DFT results

r²SCAN gives the neutral V_P defect (site 1 of 8) in Ga7AlP8 (space group R3m) (vs. pure elements, 48 atoms/cell) a defect formation energy of 3.94 eV.
r2SCAN+SOC predicts that the neutral In_P defect (site 4 of 4) in InAl5P4Sb2 (space group P3m1) (vs. pure elements, 48 atoms/cell) (remark: doubtful: it includes the strain energy of another functional's geometry) has a defect formation energy of 3.21 eV.
SevenNet-l3i5+D3(BJ) (machine-learned potential) predicts that a neutral H interstitial in Na2RhF6 (space group P-31m) (27-atom cell, from the pure elements) has a defect formation energy of -1.37 eV.
r²SCAN gives the neutral V_O defect in AgBi3O4Br2 (space group Amm2) (vs. pure elements, 30 atoms/cell) a defect formation energy of 3.34 eV.
GGA-PBEsol predicts that the neutral V_O defect (site 3 of 3) in KH3Cu2P2O8F2 (space group C2/m) (vs. pure elements, 36 atoms/cell) has a defect formation energy of 3.61 eV.
MS-B86bl gives the neutral V_Ir defect (site 1 of 2) in Ti6Ir7Al16 (space group Fm-3m) (vs. pure elements, 29 atoms/cell) (remark: doubtful: it includes the strain energy of another functional's geometry) a defect formation energy of 2.86 eV.
DFT-LDA predicts that a neutral V-on-Ta antisite (site 1 of 2) in VTa2NbC4 (space group I-4m2) (32-atom cell, from the pure elements) (remark: doubtful: it includes the strain energy of another functional's geometry) has a defect formation energy of 0.76 eV.
r2SCAN+rVV10 gives a neutral Ba vacancy in BaMnCO3F2 (space group P63/m) (48-atom cell, from the pure elements) (remark: doubtful: the cell's symmetry or starting geometry may have kept it from a lower structure) a defect formation energy of 7.89 eV.
r2SCAN+SOC predicts that the neutral H_i defect in Y2Rh5P2 (space group P4/mmm) (vs. pure elements, 36 atoms/cell) has a defect formation energy of -0.07 eV.
MACE-MPA-0 (machine-learned potential) gives a neutral H interstitial in Ge3Si5 (space group P-4m2) (32-atom cell, Ge-rich) a defect formation energy of 0.94 eV.
DFT-LDA gives a neutral O interstitial in YAlSi (space group P31m) (27-atom cell, from the pure elements) (remark: doubtful: it includes the strain energy of another functional's geometry) a defect formation energy of -4.19 eV.
SevenNet-0 (machine-learned potential) gives the neutral V_Ba defect (site 1 of 2) in BaO2 (space group Cmce) (24-atom supercell, O-rich conditions) a defect formation energy of 0.19 eV.
N12 gives the neutral V_Ni defect in Y2PtNiC (space group P4/mmm) (vs. pure elements, 30 atoms/cell) a defect formation energy of 3.17 eV.
PET-OMat-S (machine-learned potential) gives a neutral Pt vacancy (site 2 of 3) in Pt5Se8Te2 (space group P-3m1) (45-atom cell, from the pure elements) (remark: doubtful: it includes the strain energy of another functional's geometry) a defect formation energy of 2.20 eV.
HSE predicts that the neutral Ni_i defect in Ni3Ga7 (space group Im-3m) (40-atom supercell, Ga-rich conditions) (remark: doubtful: it includes the strain energy of another functional's geometry) has a defect formation energy of 1.61 eV.
r²SCAN predicts that the neutral V_Ga defect in In2Ga2AlAs5 (space group I-4m2) (vs. pure elements, 30 atoms/cell) has a defect formation energy of 3.93 eV.